Computed values

crystal; symmetry; case; theory; result
CsSn2I5; I4/mcm, tetragonal; -; DFT-HSE06; calculated direct gap Eg^dir 2.35 eV
RbLuSnO4; Pnma, orthorhombic; -; DFT-r2SCAN; heat of formation -2.51 eV/atom
fcc Sc; -; (311) face; DFT-PBE; E_surf 1.28 J/m^2
2-nm TiN containing (Sc, Cl) co-doped Σ5(210) grain boundaries; -; -; DFT-PBE; "solution energy of copper 1.31 eV; migration barrier of copper 0.714 eV; grain boundary formation energy 0.142 J/m^2"